DFT results

HSE06 on r2SCAN+rVV10 geometries run on wurtzite GaN with 16.7% Be and 16.7% Ge on the cation sublattice, stress-free, one quasi-random Ga32Be8Ge8N48 cell, uniform polarization reversal through the layered hexagonal structure finished: computed band gap E_g (at the transition state) = 2.23 eV
HSE06 on r2SCAN+rVV10 geometries run on Ge,Sn-codoped polar orthorhombic ZrO2 (Pca2₁) with 6.25% Ge and 6.25% Sn on the cation sites, stress-free, one quasi-random Zr28Ge2Sn2O64 cell, lowest unconstrained path found for polarization reversal in 32 formula units finished: computed band gap E_g (at the transition state) = 5.52 eV